Simulation summary

With r2SCAN+rVV10, we obtain for the (001) surface of C4H6DyFO6 [C2/m] (ending in 2 H over O and 2 O) a surface formation energy of 0.33 J m-2. With r2SCAN with HSE06 band edges, we obtain for a Ba self-interstitial in rhombohedral Ba₂Zr₇O₁₆ [R-3] (remark: further charges may be stable) a (1+/2+) thermodynamic transition level above the valence band edge of 4.12 eV and a (1+/2+) thermodynamic transition level below the conduction band edge of 1.30 eV. Calculations on Li on Cd's site in MgCd4S5 [I-4] (in the growth that favours it most) with r2SCAN+rVV10 with HSE06 band edges yield a formation energy (charge +1, Fermi level at VBM) of 0.85 eV, a formation energy (charge 0, Fermi level at VBM) of 1.25 eV and a formation energy (charge -1, Fermi level at VBM) of 1.74 eV. With r2SCAN with HSE06 band edges, we obtain for C on Ga's site in β-Ga2O3 [C2/m] (site 4i at 0.09 0 0.29, in the growth that favours it most) (remark: further charges may be stable) a formation energy (charge +1, Fermi level at VBM) of -0.97 eV, a formation energy (charge 0, Fermi level at VBM) of 3.18 eV and a formation energy (charge -1, Fermi level at VBM) of 7.92 eV. Calculations on Cl on O's site in KNa2O(OH) [I4mm] (site 2a at 0 0 0.36) with r2SCAN with HSE06 band edges yield a (0/1+) thermodynamic transition level above the valence band edge of 3.80 eV and a donor ionization energy (0/1+) of 0.04 eV. Calculations on the (001) surface of monoclinic Ti₆CO₃N₂ [C2/m] (top layer half a layer of N, then Ti, O, Ti and N) with DFT-r2SCAN yield an electron work function of 3.66 eV. With r2SCAN with HSE06 band edges, we obtain for Al on Li's site in K2LiAlP2 [Ibam] an E_ZPL (hole capture, initial charge +1) of 1.86 eV, a Franck–Condon relaxation energy on hole trapping by the +1 charge state of 0.26 eV, an average phonon energy for hole capture in charge state +1 of 34 meV, a lower-bound Huang-Rhys factor for capture of a hole by the defect with charge +1 of 7.7, a classical barrier ΔE_b for non-radiative hole capture in the +1 charge state of 2.43 eV and a peak photon energy emitted if hole capture by the +1 charge state is radiative of 1.60 eV. Calculations on H in an interstitial position in wolframite InTaO₄ with r2SCAN with HSE06 band edges yield an emission FWHM at 300 K for hole capture in charge state 0 of 0.66 eV. With DFT-r2SCAN, we obtain for the (121) surface of Sr3Mg4In4 [Immm] (ending in Mg over In) a surface formation energy of 0.70 J m-2. Calculations on the (010) surface of Cu2InAlSe3S [P1] (ending in Cu over Se, from the bulk band edges) with DFT-r2SCAN yield an ionisation energy of 5.21 eV. With DFT-HSE06, we obtain for the (01-12) surface of rhombohedral Sr₃(AsO₄)₂ [R-3m] (top layer O, then Sr, O and As, from the bulk band edges) an ionisation energy of 7.56 eV. With DFT-HSE06, we obtain for the complex formed by Al-site Ge and an O self-interstitial in alpha-Al₂O₃ [R-3c] a (1+/2+) thermodynamic transition level above the valence band edge of 1.01 eV, a (1+/2+) thermodynamic transition level below the conduction band edge of 7.10 eV, a (1−/1+) thermodynamic transition level above the valence band edge of 3.73 eV, a (1−/1+) thermodynamic transition level below the conduction band edge of 4.38 eV, a (3−/1−) thermodynamic transition level above the valence band edge of 6.02 eV and a (3−/1−) thermodynamic transition level below the conduction band edge of 2.08 eV. With DFT-r2SCAN, we obtain for the (001) surface of Nd2US5 [Pnma] (ending in S over 3 S) a Δz of surface S (positive away from the slab center) of -0.06 angstrom. Calculations on Zn-site Hf in ZnTe with DD-RSH-CAM yield an emission linewidth at 300 K for electron capture by the +2 charge state of 0.22 eV. Calculations on Zn on Ca's site in CaZn(CO3)2 [R-3] (in the growth that favours it most) with r2SCAN with HSE06 band edges (remark: further charges may be stable) yield a formation energy for E_F in the middle of the band gap of 0.43 eV. With r2SCAN with HSE06 band edges, we obtain for an Ag monovacancy in monoclinic Ag₄CdSi₂S₇ [Cc] (Wyckoff position 4a at (0.22, 0.3, 0.08), chemical potentials most favourable to the defect) (remark: further charges may be stable) a formation energy for E_F in the middle of the band gap of -0.04 eV. Calculations on Sr-site Er in rhombohedral SrGa₂As₂O₇ [R32] with DFT-HSE06 (remark: The perfect crystal gains by a distortion that a defect or a carrier set off in another calculation, so it is probably unstable at 0 K, and these numbers are for the undistorted form; 4f levels left out) yield a (0/1+) thermodynamic transition level above the valence band edge of 3.86 eV, a donor ionization energy (0/1+) of 1.52 eV, an acceptor ionization energy (1−/0) of 4.09 eV and a (1−/0) thermodynamic transition level below the conduction band edge of 1.29 eV. Calculations on the (100) surface of Y5ScMg4 [P4/mmm] (ending in 5 Y over ScMg4) with DFT-r2SCAN yield an electron work function of 2.91 eV. Calculations on the (111) surface of zinc-blende GeSi [F-43m] (top layer Ge, then Si, from the bulk band edges) with DFT-HSE06 yield an ionisation energy of 5.11 eV. Calculations on Ca-site Eu in pyroxene CaZnGe₂O₆ with r2SCAN with HSE06 band edges yield a (0/1+) thermodynamic transition level above the valence band edge of 3.00 eV and a donor ionization energy (0/1+) of 1.50 eV. With DFT-r2SCAN, we obtain for a neutral Ca monovacancy in monoclinic CaIrO₄ [P2₁] (Ca-rich limit) a defect formation energy of 8.44 eV. Calculations on a neutral O monovacancy in orthorhombic ScTaO₄ [Pnc2] (4c position, (x, y, z) = (0.19, 0.21, 0.29), oxygen-rich environment) with DFT-r2SCAN yield an unrelaxed defect formation energy of 6.88 eV and a variation of the total magnetic moment of 0.0 Bohr magnetons. Calculations on the complex formed by C-site Cl and H in an interstitial position in 4H-SiC [P6₃mc] with DFT-HSE06 (remark: Cl_C–H_i(+4) may not be converged) yield a binding energy (p-type limit, E_F = E_v, positive = bound) of -0.91 eV. Calculations on interstitial Y in Y2ZnS4 [Pnma] with r2SCAN with HSE06 band edges (remark: further charges may be stable) yield a (2+/3+) thermodynamic transition level above the valence band edge of 2.10 eV, a (2+/3+) thermodynamic transition level below the conduction band edge of 1.28 eV, a (1+/2+) thermodynamic transition level above the valence band edge of 2.59 eV and a (1+/2+) thermodynamic transition level below the conduction band edge of 0.80 eV.